{"formula": "RbAuSe", "sg": "Cmcm", "case": "on the lattice of CsAuSe", "xc": "r2SCANh", "calculated electronic band gap [eV]": 2.64}
{"formula": "rhombohedral Hf1 S6 Sn2", "sg": "R-3, no. 148", "case": "at 0.5 gigapascals", "xc": "DD-r2SCANH", "calculated electronic band gap [eV]": 1.73}
{"formula": "monoclinic lutetium digermanate", "sg": "C2/m, no. 12", "case": "lattice fixed to that of Lu2Si2O7", "xc": "r2SCAN", "calculated electronic band gap [eV]": 4.64}
{"formula": "tetragonal Ag2 Mg1 S4 Si1", "sg": "I-42m, no. 121", "xc": "r2SCAN", "calculated electronic band gap [eV]": 1.98}
{"formula": "trigonal Ga1 Sc3 Zn2", "sg": "P-3m1, no. 164", "case": "(0001) in-plane biaxial strain of -1.6%", "xc": "HSEsol+SOC", "calculated electronic band gap [eV]": 0.00}
{"formula": "SnSi7", "sg": "Amm2", "xc": "MS2", "calculated electronic band gap [eV]": 0.58}
{"formula": "rhombohedral Bi1 O6 Sc1 Sr2", "sg": "R-3, no. 148", "xc": "HSE06", "calculated electronic band gap [eV]": 3.95}
{"formula": "tetragonal Cd1 S1 Te2 Zn2", "sg": "I-4m2, no. 119", "case": "uniaxial strain ε = +3% along [001]", "xc": "HSE06", "calculated electronic band gap [eV]": 1.57}
{"formula": "tetragonal As1 Ba1 F1 Zn1", "sg": "P4/nmm, no. 129", "xc": "HSE06", "calculated electronic band gap [eV]": 1.02}
{"formula": "löllingite (iron diarsenide)", "experiment": "band gap = 0.2 eV (marcasite)", "xc": "HSEsol", "remark": "doubtful: the k-points may have missed a band edge, or a crossing of bands", "calculated electronic band gap [eV]": 1.22}
{"formula": "tetragonal In1 Ni5 Te1", "sg": "P4/mmm, no. 123", "xc": "HSE06", "calculated electronic band gap [eV]": 0.00}
{"formula": "TlCdRhCl6", "sg": "P312", "case": "+0.5% biaxial strain in the (10-10) plane", "xc": "HSE06", "calculated electronic band gap [eV]": 3.29}